Simulation summary

Mn5FeIr4 [I41md, tetragonal] by r2SCAN meta-GGA -> heat of formation -0.35 eV/atom
BeC2N4H2 [I-4, tetragonal] by DFT (PBE) -> heat of formation -0.21 eV/atom
KCN [Cc, monoclinic] by r2SCAN meta-GGA -> heat of formation -0.38 eV/atom; vs experiment: KCN (Fm-3m): formation enthalpy -26.9 kcal/mol (298 K)
BaZn2(PO4)2 [P-3, trigonal] by r2SCAN meta-GGA -> heat of formation -2.50 eV/atom
Ag2HgO2 [C2/m, monoclinic] by r²SCAN+rVV10 -> heat of formation -0.20 eV/atom
ZrNI [P4/nmm, tetragonal] by r²SCAN+rVV10 -> heat of formation -1.60 eV/atom
AgBe2InTe4 [I-42m, tetragonal] by r²SCAN+rVV10 -> heat of formation -0.34 eV/atom
Hf3TaFe7Be [P3m1, trigonal] by r2SCAN meta-GGA -> heat of formation -0.20 eV/atom